According to r2SCAN meta-GGA, NbPtCu4 in F-43m (+2.4% biaxial strain in the (001) plane) has a crystal density of 11.35 g/cm3, an average distance from each atom to its closest neighbor of 2.516 angstrom, a d_min(Pt–first shell) of 2.765 angstrom, a distance from platinum to the furthest atom in its first coordination sphere of 2.954 angstrom and a (001) out-of-plane strain of -2.041 %.
According to HSE06 hybrid DFT, intermetallic YbPt in Pm-3m, cubic (remark: doubtful) has a calculated E_gap of 0.27 eV.
At the PBEsol+SOC level, intermetallic PdNi2In in P4/mmm, tetragonal shows a total magnetic moment per atom of 0.15 μB/atom.
According to PET-MAD-S 1.6 (machine-learned potential), scandium indium silver selenide (Sc2InAgSe4) in P2/m, monoclinic has a modulus of rigidity (Hill average) of 20.70 GPa, an aggregate Young's modulus Y (VRH) of 54.52 GPa, a VRH Poisson's ratio of 0.317, a polycrystalline P-wave velocity of 3.743 km/s, a speed of sound (shear waves, polycrystal) of 1.937 km/s and a Θ_D (elastic) of 224.9 K.